Computed values

## a-Si₃N₄ with an areal density of 4.3 per nm² for NH₂ and 4.3 per nm² for NH, reaction [C4H7O2]* + Mo(CO)6 → [C4H7O2]Mo(CO)5* + CO at a full inhibitor layer of butanoic acid (bound by nPrCOOH + NH2* → C4H7O2* + NH3; 4.3 per nm²), 1.16 nm² periodic slab model
r²SCAN+rVV10 results
remark: one patch of a glass that a learned potential made; the slab has a lower form
d(Mo–O) of the reacting pair at the TS: 2.80 angstrom
d(Mo–C) of the reacting pair at the TS: 2.98 angstrom

## non-crystalline Al₂O₃ with 7.2 surface OH groups per square nanometer, reaction [C5H7O2]* + Mo(NMe2)4 → NMe2* + [C5H7O2]Mo(NMe2)3* (Mo(NMe2)4 = tetrakis(dimethylamido)molybdenum) at a full inhibitor layer of acetylacetone (enol) (bound by Hacac + OH* → C5H7O2* + H2O; 3.6 per nm²), less one molecule per cell,, 1.11 nm² periodic slab model
r²SCAN+rVV10 results
remark: an unconfirmed saddle; one patch of a glass that a learned potential made; the slab has a lower form
d(Mo–O) of the reacting pair at the TS: 3.79 angstrom
d(N–Al) of the reacting pair at the TS: 2.64 angstrom
d(Mo–N) of the reacting pair at the TS: 2.06 angstrom
d(O–Al) of the reacting pair at the TS: 1.93 angstrom